Calculated properties

Within DFT-HSE06, BiHgSbS4 (C2/m) is found to have a density-of-states mass of the electrons in HSE06 of 0.42 mₑ, a complexity factor of the electrons in HSE06 of 1, an electron mass in HSE06, in the lightest direction of 0.30 mₑ, an electron mass in HSE06, in the heaviest direction of 0.89 mₑ, a least vertical distance from the electrons' band to the next, near its edge, in HSE06 of 0.55 eV and an assured complexity factor of the electrons in HSE06 of 1.

TiWO5 (I4) was studied in r2SCAN+U, where its volume equals 13.0 Å³ per atom.

Within DFT-r2SCAN, PdPb (P63/mmc) is found to have a net magnetic moment of 0.00 μB per atom.

Within r2SCAN+rVV10, Sn4O3F2 (R3) is found to have a volume of 17.6 Å³ per atom.

Within r2SCAN+U, YNi4In3O14 (11-20) (R-3m) (no spin) is found to have a surface energy of 1.88 J/m².

AgSbS2 (R-3) was studied in r2SCAN+rVV10, where its net magnetic moment equals 0.00 μB per atom.

Tl2Pb2O3 (P21/c) was studied in DFT-r2SCAN, where its theoretical least direct gap equals 1.19 eV.

Within DFT-r2SCAN, Zr5Cu4 (110) (I4/mmm) is found to have a work function of 3.69 eV.